HfMgCu2O4 in Pnnm, temperature: 300, mass of: Hf, mass: 24.3 / Boltzmann equation in r2SCAN+U, with Hf's mass set to 24.3 / coherence fraction κ_C/κ_L at room temperature (r2SCAN+U, BTE, one element's mass changed) 3.81 % / four-phonon scattering fraction for heat-carrying phonons at room temperature (BTE, r2SCAN+U, one element's mass changed) 13.5 % / phonon mean free path at 50% cumulative lattice thermal conductivity at room temperature (BTE, r2SCAN+U, one element's mass changed) 25.7 nm / a-axis lattice thermal conductivity at room temperature (BTE, r2SCAN+U, atomic mass of one element modified) 16.01 W m⁻¹ K⁻¹ / r2SCAN+U phonon thermal conductivity in the b direction at room temperature from the Boltzmann transport equation with one element's atomic mass changed 10.04 W m⁻¹ K⁻¹ / κ_L along c at room temperature (r2SCAN+U BTE, modified mass for one element) 10.77 W m⁻¹ K⁻¹
CuLuO2 in P6_3/mmc, temperature: 300, mass of: Lu, mass: 45.0 / Boltzmann equation in r2SCAN+U, with Lu's mass set to 45 / coherence fraction κ_C/κ_L at room temperature (r2SCAN+U, BTE, one element's mass changed) 0.79 % / four-phonon scattering fraction for heat-carrying phonons at room temperature (BTE, r2SCAN+U, one element's mass changed) 10.0 % / phonon mean free path at 50% cumulative lattice thermal conductivity at room temperature (BTE, r2SCAN+U, one element's mass changed) 94.6 nm / a-axis lattice thermal conductivity at room temperature (BTE, r2SCAN+U, atomic mass of one element modified) 22.07 W m⁻¹ K⁻¹ / r2SCAN+U phonon thermal conductivity in the b direction at room temperature from the Boltzmann transport equation with one element's atomic mass changed 22.07 W m⁻¹ K⁻¹ / κ_L along c at room temperature (r2SCAN+U BTE, modified mass for one element) 33.58 W m⁻¹ K⁻¹
AuCo2CuO4 in P-6m2, temperature: 300, mass of: Cu, mass: 197.0 / Boltzmann equation in r2SCAN+U, with Cu's mass set to 197 / coherence fraction κ_C/κ_L at room temperature (r2SCAN+U, BTE, one element's mass changed) 0.11 % / four-phonon scattering fraction for heat-carrying phonons at room temperature (BTE, r2SCAN+U, one element's mass changed) 8.1 % / phonon mean free path at 50% cumulative lattice thermal conductivity at room temperature (BTE, r2SCAN+U, one element's mass changed) 103.6 nm / a-axis lattice thermal conductivity at room temperature (BTE, r2SCAN+U, atomic mass of one element modified) 86.04 W m⁻¹ K⁻¹ / r2SCAN+U phonon thermal conductivity in the b direction at room temperature from the Boltzmann transport equation with one element's atomic mass changed 86.04 W m⁻¹ K⁻¹ / κ_L along c at room temperature (r2SCAN+U BTE, modified mass for one element) 44.95 W m⁻¹ K⁻¹
AuCu3O2 in R-3m, temperature: 300, mass of: Au, mass: 107.9 / Boltzmann equation in r2SCAN+U, with Au's mass set to 107.9 / coherence fraction κ_C/κ_L at room temperature (r2SCAN+U, BTE, one element's mass changed) 7.68 % / four-phonon scattering fraction for heat-carrying phonons at room temperature (BTE, r2SCAN+U, one element's mass changed) 29.3 % / phonon mean free path at 50% cumulative lattice thermal conductivity at room temperature (BTE, r2SCAN+U, one element's mass changed) 5.4 nm / a-axis lattice thermal conductivity at room temperature (BTE, r2SCAN+U, atomic mass of one element modified) 3.16 W m⁻¹ K⁻¹ / r2SCAN+U phonon thermal conductivity in the b direction at room temperature from the Boltzmann transport equation with one element's atomic mass changed 3.16 W m⁻¹ K⁻¹ / κ_L along c at room temperature (r2SCAN+U BTE, modified mass for one element) 2.45 W m⁻¹ K⁻¹
delafossite copper scandium oxide in R-3m, temperature: 300, grain: 20, mass of: Sc, mass: 27.0 / Boltzmann equation in r2SCAN+U, with Sc's mass set to 27 / coherence fraction κ_C/κ_L at room temperature (r2SCAN+U, BTE, one element's mass changed) 0.74 % / four-phonon scattering fraction for heat-carrying phonons at room temperature (BTE, r2SCAN+U, one element's mass changed) 14.4 % / phonon mean free path at 50% cumulative lattice thermal conductivity at room temperature (BTE, r2SCAN+U, one element's mass changed) 41.7 nm / a-axis lattice thermal conductivity at room temperature (BTE, r2SCAN+U, atomic mass of one element modified) 26.31 W m⁻¹ K⁻¹ / r2SCAN+U phonon thermal conductivity in the b direction at room temperature from the Boltzmann transport equation with one element's atomic mass changed 26.31 W m⁻¹ K⁻¹ / κ_L along c at room temperature (r2SCAN+U BTE, modified mass for one element) 36.53 W m⁻¹ K⁻¹
RhCuO2 in P6_3/mmc, temperature: 300, mass of: Rh, mass: 45.0 / Boltzmann equation in r2SCAN+U, with Rh's mass set to 45 / coherence fraction κ_C/κ_L at room temperature (r2SCAN+U, BTE, one element's mass changed) 0.22 % / four-phonon scattering fraction for heat-carrying phonons at room temperature (BTE, r2SCAN+U, one element's mass changed) 13.7 % / phonon mean free path at 50% cumulative lattice thermal conductivity at room temperature (BTE, r2SCAN+U, one element's mass changed) 84.3 nm / a-axis lattice thermal conductivity at room temperature (BTE, r2SCAN+U, atomic mass of one element modified) 84.69 W m⁻¹ K⁻¹ / r2SCAN+U phonon thermal conductivity in the b direction at room temperature from the Boltzmann transport equation with one element's atomic mass changed 84.69 W m⁻¹ K⁻¹ / κ_L along c at room temperature (r2SCAN+U BTE, modified mass for one element) 79.31 W m⁻¹ K⁻¹